DFT results

* nitrided SiO2 on the polar faces of 4H-SiC, Si atom (bonded to 1 H at 1.46 Å, 2 O at 1.61 to 1.66 Å and 1 N at 1.73 Å; bonded to the added H; 1.8 Å into the amorphous SiO2 from the interface at the Si face (0001) of 4H-SiC) at an O vacancy with added 2 H (charge +2; 1.3 Å into the amorphous SiO2 from the interface at the Si face (0001) of 4H-SiC) in a stack: r2SCAN ΔSCF on HSE06 geometries (remark: atoms' shifts narrowly missed their lab check; one small model of the interface; the frozen core made Si's shifts 12% too large in test molecules) Si 2p binding energy shift with respect to the same atom without the defect 0.03 eV
* fully strained Si0.5Ge0.5 on Si(001), Si atom (bonded to 2 Si at 2.36 Å and 1 Ge at 2.48 Å; 2.1 Å from the defect's centre; 6.0 Å into the Si0.5Ge0.5 from the interface) at a Ge vacancy (charge -2; 4.9 Å into the Si0.5Ge0.5 from the interface) in a stack: HSE06 ΔSCF (remark: atoms' shifts narrowly missed their lab check; one small model of the interface; the frozen core made Si's shifts 12% too large in test molecules) Si 2p binding energy shift with respect to the same atom without the defect -0.83 eV
* TaN(001)/a-SiO2/TaN(001) stack with 4.0 extra O atoms per nm², Si atom (bonded to 3 O at 1.63 to 1.65 Å and 1 N at 1.69 Å; bonded to the added N; 2.9 Å into the amorphous SiO2 from the electrode's outer plane) at interstitial N (2.0 Å into the amorphous SiO2 from the electrode's outer plane) in a stack: LAK ΔSCF on r2SCAN geometries (remark: atoms' shifts narrowly missed their lab check; one small model of the interface; atoms move off their sites; the shift's zero is unsure by a few tenths of an eV; the frozen core made Si's shifts 12% too large in test molecules) shift in the silicon 2p core-electron binding energy from its mean between 3 and 5.5 Å from the metal in defect-free amorphous SiO2 -1.62 eV
* HfO2/SiO2 on Si0.75Ge0.25(001) strained to Si, Si atom (bonded to 2 H at 1.48 to 1.49 Å, 1 O at 1.64 Å and 1 Ge at 2.38 Å; bonded to the added H; 0.2 Å into the amorphous SiO2 from the Si0.75Ge0.25/SiO2 interface at the channel's lower face) at interstitial H (charge 0; spin moment 1 μB; 1.4 Å into the amorphous SiO2 from the Si0.75Ge0.25/SiO2 interface at the channel's lower face) in a stack: PBEsol ΔSCF on HSE06 geometries (remark: atoms' shifts narrowly missed their lab check; one small model of the interface; the alloy is an ordered stand-in; the mean of any spin-split line; the frozen core made Si's shifts 12% too large in test molecules) Si 2p binding energy shift with respect to the same atom without the defect 0.05 eV
* hexagonal boron nitride, Si–vacancy defect pair (Si_B–v_N), at the measured lattice, charge +2, atom: Si with 3 N at 1.69 to 1.97 Å, part of the defect: r2SCAN ΔSCF (remark: such values missed their lab check; the frozen core may make Si's shifts 10 to 20% too large) Si 2p core-level binding energy shift relative to substitutional Si on the B site in charge state +1 1.09 eV, initial-state term of ΔE_B(Si 2p) (reference: Si on the B site, defect charge +1) 1.60 eV, final-state contribution to the Si 2p core-level shift relative to Si on the B site in charge state +1 -0.51 eV
* HfO2 (monoclinic, (001) orientation) on SiO2 (amorphous), Si atom (bonded to 5 O at 1.65 to 1.83 Å; 2.3 Å from the defect's centre; 1.1 Å into the amorphous SiO2 from the interface) at interstitial H (charge +1; 1.5 Å into the amorphous SiO2 from the interface) in a stack: PBEsol ΔSCF on HSE06 geometries (remark: atoms' shifts narrowly missed their lab check; one small model of the interface; the frozen core made Si's shifts 12% too large in test molecules) Si 2p binding energy shift with respect to the same atom without the defect 1.16 eV, initial-state contribution to the Si 2p core-level shift relative to the same atom without the defect 1.24 eV, Si 2p chemical shift due to final-state effects, relative to the same atom in the defect-free system -0.08 eV
* Si3N4/Al0.25Ga0.75N structure with polar interfaces, Si atom (bonded to 4 N at 1.64 to 1.81 Å; 1.6 Å from the defect's centre; 4.3 Å into the amorphous Si3N4 from the interface at the N face (000-1) of Al0.25Ga0.75N) at an N dangling bond (backed by two Si) (charge -1; 3.5 Å into the amorphous Si3N4 from the interface at the N face (000-1) of Al0.25Ga0.75N) in a stack: PBEsol ΔSCF on HSE06 geometries (remark: atoms' shifts narrowly missed their lab check; one small model of the interface; the frozen core made Si's shifts 12% too large in test molecules) Si 2p binding energy shift with respect to the same atom without the defect -1.19 eV, initial-state contribution to the Si 2p core-level shift relative to the same atom without the defect -1.17 eV, Si 2p chemical shift due to final-state effects, relative to the same atom in the defect-free system -0.02 eV
* tetragonal germanium oxide, Ga–Si defect pair (Ga_Ge–Si_Ge), charge -1, atom: Si with 6 O at 1.75 to 1.86 Å, part of the defect: HSE06 ΔSCF on r2SCAN geometries (remark: such values missed their lab check; the frozen core may make Si's shifts 10 to 20% too large) Si 2p core-level binding energy shift relative to substitutional Si on the Ge site in charge state 0 -0.49 eV
* amorphous InGaZnO4 with an amorphous SiO2 overlayer (model #2), Si atom (bonded to 4 O at 1.57 to 1.78 Å; 1.9 Å from the defect's centre; 5.1 Å into the amorphous SiO2 from the interface) at an O vacancy (charge +2; 5.7 Å into the amorphous SiO2 from the interface) in a stack: HSE06 ΔSCF (remark: atoms' shifts narrowly missed their lab check; one small model of the interface; atoms move off their sites; the frozen core made Si's shifts 12% too large in test molecules) E_B − ⟨E_B⟩ for Si 2p (average taken inside the amorphous SiO2 without the defect) 2.32 eV
* SiO2 film on the Si(001) substrate in model 3, Si atom (bonded to 3 O at 1.61 to 1.65 Å and 1 Si at 2.53 Å; 1.3 Å from the defect's centre; 5.6 Å into the amorphous SiO2 from the other interface) at an O vacancy (charge 0; 5.6 Å into the amorphous SiO2 from the interface) in a stack: PBEsol ΔSCF on HSE06 geometries (remark: atoms' shifts narrowly missed their lab check; one small model of the interface; the frozen core made Si's shifts 12% too large in test molecules) Si 2p binding energy shift with respect to the same atom without the defect -0.62 eV, initial-state contribution to the Si 2p core-level shift relative to the same atom without the defect -0.01 eV, Si 2p chemical shift due to final-state effects, relative to the same atom in the defect-free system -0.61 eV